Zr2VRe3 (R-3m) (wavelength: 633, thickness: 10) was studied in r2SCAN, where its spectrally averaged (700–1350 nm) volume-normalised absorption of a small nanosphere in water equals 3.3 μm² per μm³ and its mean imaginary relative permittivity ε″ due to interband transitions in the 800–2500 nm range equals 34.5.